DFT results

HSE06 run on monoclinic HfO2 (P21/c), nearest-neighbor Li_{i}–Sc_{Hf} pair, charge +1, spin 1/2, about C1 symmetry, nucleus: Li with 5 O at 1.83 to 2.14 Å, 1 Sc at 2.43 Å and 2 Hf at 2.66 to 2.81 Å, part of the defect, 2.14 Å from the atom with the most spin finished: smallest-magnitude principal value of the ⁷Li hyperfine tensor = 0.71 MHz, ⁷Li A-tensor eigenvalue with the second-largest absolute value = -5.28 MHz, ⁷Li principal hyperfine coupling constant of largest magnitude = -6.25 MHz